Crystal & Symmetry & System & Theory & Remark & Result \\
\hline
inverse perovskite InSc₃N & - & (1 0 0) face & RPBE & - & adsorption energy of intact H₂ (RPBE) -0.18 eV \\
monoclinic Ti₉Zr₂₇CN₃₅ & Cm & non-spin-polarized & r²SCAN & - & density 6.84 g/cc; cohesive energy of the solid 7.03 eV per atom; electronic DOS g(E_F) 0.321 per eV per atom \\
chalcopyrite CdSiAs2 & I-42d & (110) surface & the study of adsorption in HSE06 (starting from r2SCAN+rVV10's structures) & - & E_ad of O using HSE06 0.27 eV; E_ad of S using HSE06 -0.20 eV; oxygen adsorption energy minus sulfur adsorption energy with the HSE06 hybrid functional 0.47 eV \\
tetragonal BeK₂GeTe₄ & I4̄2m & - & r2SCAN+rVV10 & - & formation energy -0.67 eV per atom \\
orthorhombic Au₂Se₃O₁₀ & Cmc2₁ & - & r2SCAN+D4 & - & formation energy -0.52 eV per atom \\
Y15Ag16GaSe32 & P1 & - & HSE06 & - & net spin moment 0.00 μB/atom \\
orthorhombic manganese tellurite & Pnma & - & r2SCAN+U & - & net spin moment 0.00 μB/atom \\
orthorhombic ZrCrAgS₄ & Imma & - & r²SCAN & - & density 4.38 g/cc; E_hull (compound itself excluded from the hull) 6 meV per atom; cohesive energy of the solid 4.60 eV per atom \\
Fe2CoGa & F-43m & dilute Cr solute & r²SCAN & - & enthalpy of solution of Cr 0.01 eV; heat of solution of chromium at its solubility limit 0.13 eV; V(cell with one Cr solute) − V(pristine cell) 2.0 Å3 \\
hexagonal yttrium fluoroselenide & P6₃/mmc & - & PBEsol, at the ground state's structure & - & Ce(III) 5d level depth below E_C (est.) 0.34 eV \\
monoclinic W₄Gd₂O₁₅ & P2₁/c & Liᵢ defect & r²SCAN & - & interstitial lithium binding energy 0.93 eV; insertion voltage V_ins (one Li atom added) 0.93 V; excess volume of the cell with one added Li atom over the pristine cell -3.0 Å3; ΔM_tot of the cell on adding one Li atom 1 Bohr magnetons \\
monoclinic barium tellurate & P2₁/c & Va_O (q = 0) defect & r²SCAN & - & change in net spin moment caused by a single vacancy 0.00 Bohr magnetons \\
Ni4TiGeO8 & F-43m & - & r²SCAN & - & formation energy -1.80 eV per atom \\
monoclinic PtNiLa₃ & P2₁/m & (2 0 1) face & r²SCAN & - & electron work function 2.43 eV \\
Mn5Rh2 & C2/m & - & r²SCAN & - & bulk modulus K 125 GPa \\
Ta2Sn & I4/mmm & (105) surface & r²SCAN & - & electron work function 4.40 eV \\
monoclinic MoSc₃N₄ & P2/c & - & r2SCANh & - & maximum on-site magnetic moment 1.17 Bohr magnetons; saturation magnetic polarisation J_s 0.00 T \\
cubic MnV₆Si & Pm3̄ & (2 1 0) face & r²SCAN & - & surface energy σ 2.61 J m⁻² \\
tetragonal GaZn₂AgSe₄ & I4̄2m & - & HSE06 with spin-orbit coupling where it matters, averaged at 300 K, over all directions & - & average hole effective mass (HSE06) 0.73 mₑ \\
orthorhombic uranium & Cmcm & (0 0 1) face & RPBE & on (001), with the saddle 0.94 eV below the gas & RPBE activation energy for N₂ dissociation from the gas phase 0.00 eV \\
orthorhombic Pd₂MgLi₃ & Pmm2 & - & r2SCAN+rVV10 & - & elongation of the crystal's equilibrium form 1.05; ECS flatness 1.387; Wulff area ratio A_{hkl}/A_total for the dominant form 32 %; weighted surface energy γ̄ (Wulff shape) 0.92 J m⁻²; E_f of a 5 nm nanoparticle -0.245 eV per atom; ECS sphericity 0.92 \\
orthorhombic ordered Ge₀.₇₅Si₀.₂₅Te & Pmn2₁ & (2 1 0) face & the study of adsorption in HSE06+D4 (starting from r2SCAN+rVV10's structures) & - & adsorption energy of oxygen from HSE06 with the D4 dispersion correction -0.39 eV; adsorption energy of sulfur from HSE06 with the D4 dispersion correction -0.66 eV; E_ads(O) − E_ads(S) (HSE06+D4) 0.267 eV \\
Li2CuAlO4 & P2/m & neutral O vacancy, O-rich & r²SCAN & - & energy of formation 2.17 eV \\
Ta3N5 & Cmcm & neutral N vacancy, N-rich & r²SCAN & - & energy of formation 2.91 eV \\
MAX-phase GaTa₂C & - & (101̄0) face & r²SCAN & - & surface energy σ 2.06 J m⁻² \\
rhombohedral VMgLa₂O₆ & R3̄ & - & r²SCAN & the magnetic order is undecided & maximum on-site magnetic moment 0.77 Bohr magnetons; saturation magnetic polarisation J_s 0.10 T; energy gain of the FM state over the most stable alternative spin configuration -4 meV per magnetic atom \\
monoclinic samarium iodate & P2₁/c & - & HSE06 & 4f levels left out & computed minimum direct band gap 5.04 eV \\
triclinic ordered AgIn₀.₁₂₅Al₀.₈₇₅O₂ & P1 & - & r2SCANh & - & computed band gap 1.87 eV \\
B16As8P7N & I-4 & (001) surface & r²SCAN & - & surface energy σ 1.69 J m⁻² \\
orthorhombic Nb₂ThN₄ & Cmcm & (1 1 0) face & r²SCAN & - & surface energy σ 1.51 J m⁻² \\
PF5 & P63/mmc & - & HSE06 & - & computed band gap 10.11 eV \\
barium-I & - & - & r2SCAN+rVV10 & - & formation energy 0.00 eV per atom \\